DFT results

LDA gives Al4P3As [Amm2, orthorhombic] an electron band mass of 0.30 m_e.
rev-vdW-DF2 predicts that NiBrI [R3m, rhombohedral] has a computed bandgap energy of 0.2 eV.
PBE+D3(BJ) predicts that CdSn5O6 [Pmm2, orthorhombic] ((001)-plane biaxial strain: -4.5%) has an electronic density of states near the Fermi level (within about 0.4 eV) of 0.129 states/eV per atom, a total energy per atom referenced to zero strain of 39.74 meV per atom and a ⟨σ_∥⟩ (tension positive) of -9.167 GPa.
PBE predicts that Ti2VTa2C5 [R-3m, rhombohedral] ((0001)-plane biaxial strain: +3%) has a computed bandgap energy of 0.0 eV.
PET-OMat-S (machine-learned potential) gives GeSc2Se2Te2 [I-4m2] (-3.6% biaxial strain in the (001) plane, other dimensions held) a total energy per atom referenced to zero strain of 35.23 meV per atom and a ⟨σ_∥⟩ (tension positive) of -6.535 GPa.
r²SCAN predicts that Bi2RuFeO6 [P4/mmm, tetragonal] (remark: doubtful: it includes the strain energy of another functional's geometry) has a ΔE_f of -1.1 eV atom⁻¹.
PET-MAD-S 1.6 (machine-learned potential) predicts that Zr2N2S [P6_3/mmc, hexagonal] (shear strain of +1.5% between the [1-100] and [11-20] directions) has a total energy per atom referenced to zero strain of 0.437 meV per atom and a τ of 0.682 GPa.
PBEsol gives ScInGa2O6 [P3m1, trigonal] an average volume per atom of 12 A^3/atom.
PBEsol gives K2MgO2 [Immm] a computed bandgap energy of 1.1 eV.
HSE06@PBE gives NaLiTa2O6 [R32, rhombohedral] a computed minimum vertical band gap of 4.921 eV.
TPSS predicts that Mn6InGaC2 [P4/mmm, tetragonal] ((001)-plane biaxial strain: -1.5%) has an electronic density of states near the Fermi level (within about 0.2 eV) of 0.614 states/eV per atom, a spin polarization near the Fermi level of -49.24 % and a max. atomic spin moment m_s of 2.742 μ_B.
PET-OMat-S (machine-learned potential) predicts that Sb2AlP3 [Cm, monoclinic] has a ΔE_f of 0.0 eV atom⁻¹.